DFT results

We ran HSE06 ΔSCF on r²SCAN geometries on an O atom (neighbours Zn at 1.97 Å (which has 4 O), Zn at 2.00 Å (4 O), Zn at 2.03 Å (4 O), Zn at 2.15 Å (4 O); 2.53 Å from the defect) at an O vacancy (charge +2; the missing O was bonded to 4 Zn; nearest metals Zn at 2.2 Å, Zn at 2.4 Å, Zn at 2.5 Å, Zn at 2.8 Å and Zn at 3.5 Å) in a-In-Zn-O (cation ratio In:Zn = 1:3) (remark: not checked against measurements; a learned potential made the glass; without the cell's charged background, about 0.2 eV higher per unit of positive charge) and found that its E_B(O 1s) − ⟨E_B(O 1s, defect-free film)⟩ is 0.63 eV.
When an O atom (of a hydroxyl; neighbours Ga at 1.82 Å (which has 4 O), Ga at 1.85 Å (4 O); H at 1.089 Å; 1.09 Å from the defect) at an O vacancy with two H 2.7 and 4.2 Å away (charge +2; as one H on metal and a hydroxyl; the missing O was bonded to 3 Ga; the metals nearest to the vacant site are Ga at 2.0 Å, Ga at 2.1 Å, Ga at 2.4 Å, Ga at 2.8 Å and Ga at 3.4 Å) in a-Ga-Zn-O (cation ratio Ga:Zn = 5:1) is calculated with r²SCAN ΔSCF (remark: a learned potential made the glass; without the cell's charged background, about 0.2 eV higher per unit of positive charge), the E_B(O 1s) − ⟨E_B(O 1s, defect-free film)⟩ is 0.91 eV.
We ran HSE06 ΔSCF on an O atom (bonded to 1 H at 1.01 Å and 2 Al at 1.75 to 1.85 Å; bonded to the added H; 2.3 Å into the amorphous Al2O3 from the interface) at an O vacancy with added 2 H (charge +4; 2.0 Å into the amorphous Al2O3 from the interface) in a stack of amorphous Al2O3/amorphous SiO2 heterostructure (remark: atoms' shifts narrowly missed their lab check; one small model of the interface; includes a wider rearrangement of the stack; an unsure alignment; atoms move off their sites; the passivant doesn't stay bonded at the defect) and found that its O 1s binding energy shift with respect to the same atom without the defect is 3.85 eV.
We ran HSE06 ΔSCF on r²SCAN geometries on an O atom (of a hydroxyl; neighbours Zn at 2.02 Å (which has 4 O), In at 2.22 Å (6 O), In at 2.28 Å (6 O); H at 0.989 Å; 0.99 Å from the defect) at interstitial H (charge -1; as a hydroxyl; nearest metals Zn at 2.3 Å, Ga at 2.6 Å, In at 2.7 Å, In at 2.7 Å and In at 2.8 Å) in amorphous InGaZnO_x (In/Ga/Zn molar ratio 1/2/1) (remark: a learned potential made the glass; metals trap two of the electrons, and in HSE06 such forms are almost never as stable as charge +1; includes a lasting rearrangement of the glass; without the cell's charged background, about 0.2 eV higher per unit of positive charge) and found that its E_B(O 1s) − ⟨E_B(O 1s, defect-free film)⟩ is 1.22 eV.
We ran PBEsol ΔSCF on r²SCAN+rVV10 geometries on an O atom (in C2H3O2; bonded to C, and to 2 La of the surface; accepting an H bond from O) of the adsorbed product of the step OH* + AcOH → OAc* + H2O on hydroxylated hexagonal La2O3(0001) surface at a coverage of 10.0 OH nm⁻² (0.83 nm⁻² coverage) (remark: its lab check passed, but had no case like this; one of several forms of this termination; the surface is metastable, as it has a lower form; the substrate's O line converged slowly; the product may have lower forms; a little less sure, as it converged slowly) and found that its O 1s core-level shift with respect to the substrate line is 3.32 eV.
When an O atom (bonded to 3 Si at 1.77 to 1.82 Å; 4.4 Å from the defect's centre; at the Si/SiO2 interface at the channel's lower face) at an O vacancy (charge +2; 2.3 Å into the amorphous SiO2 from the SiO2/Hf0.5Zr0.5O2 interface nearest the channel's lower face) in a stack of film of Hf0.5Zr0.5O2 on SiO2-covered Si(001) is calculated with PBEsol ΔSCF on HSE06 geometries (remark: atoms' shifts narrowly missed their lab check; one small model of the interface; includes a wider rearrangement of the stack; atoms move off their sites), the O 1s binding energy shift with respect to the same atom without the defect is 1.90 eV, the O 1s core-level shift in the initial-state approximation, with respect to the same atom in the absence of the defect is 2.04 eV and the ΔE_B^final(O 1s), screening term only, vs. the same atom without the defect is -0.14 eV.
We ran HSE06 ΔSCF on r²SCAN+rVV10 geometries on an O atom (in O2S; bonded to S, and to Si of the surface) of reacted SO2 (turned into CH3O2S (with CH3 from the slab, on Si)) on α-cristobalite SiO2(101) with 2.4 OSiMe3 and 2.4 OH per nm² (coverage 0.61 per nm²) (remark: not checked against measurements; one of several forms of this termination; other products may be lower) and found that its O 1s BE shift (reference: O attached to S in SO2 vapor) is -2.87 eV.
When an O atom (neighbours In at 2.12 Å (which has 6 O), In at 2.16 Å (6 O), In at 2.17 Å (6 O), In at 2.26 Å (5 O)) in amorphous InGaZnO_x (In/Ga/Zn molar ratio 4/1/1) (quenched sample no. 5, free of defects) is calculated with LAK ΔSCF on r²SCAN geometries (remark: not checked against measurements; a learned potential made the glass), the E_B(O 1s) − ⟨E_B(O 1s, defect-free film)⟩ is 0.10 eV.
When a Mg-for-Zr substitution neighboring a Ti-for-Zr substitution in monoclinic zirconium(IV) oxide (charge -2, atom: O with 1 Ti at 1.80 Å, 1 Mg at 2.10 Å and 1 Zr at 2.17 Å, 1.8 Å from the defect) is calculated with HSE06 ΔSCF on r²SCAN geometries (remark: such values missed their lab check), the oxygen 1s core-electron binding energy minus its value at the same site in the defect-free lattice is -0.39 eV and the O 1s core-level binding energy shift relative to the average over O sites in the perfect crystal is -0.64 eV.
We ran HSE06 ΔSCF on r²SCAN+rVV10 geometries on an O atom (bonded to C and Nb; accepting 2 H bonds from O; one of 5 alike) of intact adsorbed Nb(OEt)5 on (0001)-oriented α-Al2O3 with its surface hydroxylated to 15.3 bridging OH per nm² (0.73 nm⁻² coverage) (remark: not checked against measurements) and found that its core-level O 1s binding-energy shift (relative to O bonded to C and Nb in gaseous Nb(OEt)5) is -0.86 eV.
When an added O atom (bonded to 1 Al at 1.82 Å and 2 Hf at 2.00 to 2.13 Å; 1.8 Å into the amorphous HfO2 from the electrode's outer plane) at interstitial O (1.8 Å into the amorphous HfO2 from the electrode's outer plane) in a stack of amorphous HfO2 between Ti3AlC(001) electrodes is calculated with r²SCAN ΔSCF (remark: atoms' shifts narrowly missed their lab check; one small model of the interface; the stack's own moments are left out; the shift's zero is unsure by a few tenths of an eV), the shift in the oxygen 1s core-electron binding energy from its mean between 3 and 5.5 Å from the metal in defect-free amorphous HfO2 is -0.41 eV.
When an O atom (in O4Ru; bonded to Ru, and to N of the surface) of reacted RuO4 (split into O3Ru (on Ga and N) and O (on Ga)) on clean GaN(10-10) (1.01 nm⁻² coverage) is calculated with HSE06 ΔSCF on r²SCAN+rVV10 geometries (remark: not checked against measurements; other products may be lower; less sure, as electrons probably drifted into a level that the hole pulls down), the O 1s BE shift (reference: O attached to Ru in RuO4 vapor) is -1.93 eV.